Crystal	System	Theory	Remark	Anion relaxation energy (E_relaxed − E_neutral geometry) [eV]
gaseous Ru(OMe)3	name: trimethoxoruthenium	ωB97M-V//ωB97X-D3(BJ)	a ground state's spin is unsure	-0.46
gaseous Ni(NMe2)2	name: bis(dimethylamido)nickel	ωB97M-V//ωB97X-D3(BJ)	a ground state's spin is unsure	-0.05
gaseous NbF4(NHMe)	name: tetrafluoro(methylamido)niobium	ωB97M-V//ωB97X-D3(BJ)	-	-0.57